Simulation summary

| compound | symmetry | system | functional | remark | result |
|---|---|---|---|---|---|
| Ga2NP | Amm2 | - | rVV10 | - | formation energy from the elements 0.10 eV per atom |
| Mo4Se3S5 | Cm | -1.2% biaxial strain in the (100) plane | PBE+D3(BJ) | doubtful | m_e* 0.51 m₀ |